Calculated properties

When a (001) slab of zirconium dodecaboride (Fm$\bar{3}$m) (t$_{film}$ = 11.0 Å) is calculated with DFT-r2SCAN, the electronic density of states near the Fermi level (within about 0.2 eV) is 0.153 states/eV per atom.
When a Bi atom occupying a Se lattice site (site 7 of 7) in Hf$_{3}$ZrSSe$_{7}$ (P3m1) (1/21 substitution) is calculated with PET-OMat-S+D3(BJ) (machine-learned potential), the ΔE$_{sub}$ is 2.72 eV.
When a Cd atom occupying a Zn lattice site in Y$_{3}$Zn (P4/mmm) (1/8 substitution) is calculated with optPBE-vdW, the electronic density of states near the Fermi level (within about 0.4 eV) is 1.333 states/eV per atom.
When Cd$_{2}$Si$_{2}$As$_{3}$P (C2) is calculated with r2SCAN+D4 (remark: doubtful: it includes the strain energy of another functional's geometry), the formation energy referenced to the I$\bar{4}$2d phases of CdSiP$_{2}$ and CdSiAs$_{2}$ is 2.964 meV per atom.